Q: What does HSE06 ΔSCF on r2SCAN+rVV10 geometries give for a surface Ga atom (bonded to 4 O, and to O of the adsorbate; 1.9 Å below the adsorbate-free surface's top heavy atom) beside the adsorbed product of the step OH* + EtOH → OEt* + H2O on OH-terminated β-Ga2O3(010) with 5.8 terminal and 5.8 bridging hydroxyls per nm² (surface coverage 0.73 nm⁻²) (remark: its lab check passed, but had no case like this; its calibration, in a metal, may not carry over; the product may have lower forms)?
A: The Ga 2p3/2 core-level binding energy (CLBE, from the surface's pre-adsorption vacuum level, aligned to one measured peak) is 1122.74 eV.

Q: What does PBEsol ΔSCF on r2SCAN+rVV10 geometries give for a surface Ga atom (bonded to 3 N, and to O of the adsorbate; level with the adsorbate-free surface's top heavy atom; Ga-N 1.91 to 1.94 Å, Ga-adsorbate O 2.08 Å) beside intact adsorbed CO2 on bare GaN (10-10) substrate (surface coverage 1.01 nm⁻²) (remark: its lab check passed, but had no case like this; its calibration, in a metal, may not carry over)?
A: The Ga 2p3/2 core-level binding energy (CLBE, from the surface's pre-adsorption vacuum level, aligned to one measured peak) is 1122.49 eV.